PBE0-D3(BJ)/SMD//B3LYP-D4 gives Si–O bond cleavage in the silicon oxynitride cluster model Si(NH2)2(OH)-OSiH3 by OH⁻ in aqueous solution (3 additional explicit H₂O, etchant at 1 mol L⁻¹, associative reaction path) (remark: this method missed its lab check) a Gibbs free energy of activation ΔG‡ at 25 °C for the greatest climb from the reactants or any previously reached minimum of 61.4 kJ mol⁻¹ and a lg(k/s⁻¹) per bond from Eyring theory at 25 °C and c(etchant) = 1 mol/L of 2.0. r2SCAN+rVV10 predicts that a cluster of 6 Ni atoms on the clean W termination of WC(0001) (energetically best arrangement flat on the substrate) has a smallest Ni-Ni separation within the cluster of 2.57 Å, a distance to the nearest surface W atom of 2.39 Å, a total Bader charge of the cluster of -2.02 e, a m_s of the cluster (Hirshfeld, net) of 2.1 Bohr magnetons and an adhesion energy relative to the free cluster frozen in its supported geometry (positive = bound) of 17.67 eV. r2SCAN+rVV10 predicts that a top Zn atom (originally bonded to 5 F) carrying 2 CO on (110) ZnF2 (periodic surface cell, 1.65 nm² in area) (remark: a state may be metastable) has a q_Bader(Zn) of 1.44 e, a total Bader charge of the ligands of 0.14 e, an outward displacement Δz of the zinc atom of 1.14 Å, a shortest bond length between the Zn atom and the surface of 1.98 Å and a number of surface bonds retained by the Zn atom of 4. r2SCAN+rVV10 gives Sc-substituted polar orthorhombic Hf0.75Zr0.25O2 with Sc on 6.25% of cation sites and 1.56% of the O sites vacant to compensate it (stress-free, Hf23Zr7Sc2O63 SQS supercell, one configuration) an effective coordination number of Sc of 6.2, a mean interatomic distance from Sc to its bonded neighbors of 2.137 Å, an effective coordination number of Hf of 6.7, a mean interatomic distance from Hf to its bonded neighbors of 2.127 Å, an effective coordination number of Zr of 6.7 and a mean interatomic distance from Zr to its bonded neighbors of 2.145 Å.